* Cr3RhP4 (Pm): r²SCAN rigidity modulus 87.8 GPa, E 208 GPa, ν 0.19, mass per unit volume 5.79 g/cc, inverse volume compressibility 109 GPa, universal anisotropy index (5G_V/GR + KV/KR − 6) 0.41
* Ca2Mg3Ga2 (C2/m): r²SCAN unscreened Drude plasma energy 4.39 eV, minimum Drude plasma frequency over polarization directions 2.73 eV, first (lowest) plasmon energy 11.57 eV, quasi-static Q_LSPR (−ε1/ε2) at 633 nm 0.79, solar absorptivity of the opaque material 31 %, light transmittance τv of a 10 nm layer 29 %
* FePd (iron palladium) (Pmma): r²SCAN elastic tensor component C11 277 GPa, elastic tensor component C12 94.8 GPa, elastic tensor component C13 113 GPa, elastic tensor component C22 321 GPa, elastic tensor component C23 125 GPa, elastic tensor component C33 296 GPa
* Sr2PdGa7 (P-4m2): r²SCAN 450 nm reflectance 58 %, 550 nm reflectance 61 %, 633 nm reflectance 57 %, 650 nm reflectance 56 %